compound & symmetry & system & theory & remark & result \\
\hline
amorphous In-Ga-Zn oxide (In:Ga:Zn = 1:3:6) & - & Zn atom (neighbours O at 1.91, 1.98, 2.00 and 2.09 Å; nearest metal Ga at 2.76 Å; 3.48 Å from the defect) at interstitial H (charge 0; as H on metal; nearest metals Zn at 1.8 Å, Zn at 1.8 Å, Ga at 2.4 Å, Ga at 2.7 Å and Zn at 3.0 Å) & HSE06 on r2SCAN geometries & a learned potential made the glass; the structure isn't a minimum in HSE06; this form is never the stable one in HSE06 & s-like net spin within the atom's PAW radius -0.001 electrons; p contribution to the atom's net spin in its projector augmented-wave (PAW) sphere 0.000 electrons; d spin density integrated over the atom's PAW sphere 0.002 electrons \\
bare Mo(110) slab & - & reaction MoO2Cl2 → MoO2Cl* + Cl* at a full inhibitor layer of 1-hexyne (bound by BuCCH → C6H9* + ½ H2; 5.9 per nm²), lateral cell area: 1.54 nm² & rev-vdW-DF2//r2SCAN+rVV10 & not checked against measurements; the inhibitors move aside, over an unknown barrier & energy change of reaction from isolated reactants to adsorbed products 0.10 eV \\
one C-for-Al substitution 1.1 Å deep in Al$_{3}$Ta(110) with Al termination & - & C displaced from the lattice site after relaxation & rev-vdW-DF2 & - & height h of C above the top atoms of the bare surface -2.50 Å; distance of C from the ideal lattice position 1.98 Å; nearest C–Al separation 2.05 Å; nearest C–Ta separation 2.06 Å; net Bader charge of C -2.36 e; largest host-lattice atomic displacement u$_{max}$ 0.41 Å \\
an α-In2Se3-type monolayer of In2Se3 & - & at +1% biaxial strain, uniform polarization reversal at fixed lattice & GGA-PBEsol & not checked against measurements & switching barrier 50.74 meV per 5-atom cell \\
a-InGaZnO$_{4}$ (cooling rate 270 K/ps) & - & O atom (bonded to 2 In and 2 Zn; 2.95 Å from the defect) at an O vacancy (charge 0; the missing O was bonded to 2 In and 1 Ga; nearest metals Ga at 1.1 Å, In at 2.0 Å, In at 3.0 Å, Zn at 3.2 Å and In at 3.6 Å) & HSE06 on r2SCAN geometries & such values missed their lab check; a learned potential made the glass; includes a lasting rearrangement of the glass & ¹⁷O C_Q 2.25 MHz \\
wurtzite GaN & P6$_{3}$mc & nickel-on-gallium substitution (Ni$_{\mathrm{Ga}}$), most stable configuration of each charge state & DD-r2SCAN & not checked against measurements & defect relaxation volume for q = 0 -0.6 Å3; slope of the defect formation energy versus biaxial strain in the (001) plane (tensile positive) for charge state 0 13 meV/%; strain derivative of the defect formation energy under uniaxial tension along [100], charge state 0 5 meV/% \\
gaseous CaS & - & name: calcium monosulfide & r2SCAN-D4//ωB97X-D3(BJ) & not checked against measurements & vertical ionisation energy (VIE) 6.92 eV; AIE 6.73 eV; E(neutral) − E(anion) with both at the neutral equilibrium geometry 1.24 eV; adiabatic electron affinity (AEA) 1.33 eV; VDE (anion) 1.36 eV \\
reaction star-C4* → CCC* + C* on Ni-terminated δ-Ni2Si(100) (axes b < a < c) & - & star-C4: three bare carbon atoms around a fourth & optB88-vdW//rev-vdW-DF2 & the same calculation in rev-vdW-DF2 missed its lab check; the surface itself rearranges & activation barrier relative to the adsorbed reactant 0.84 eV \\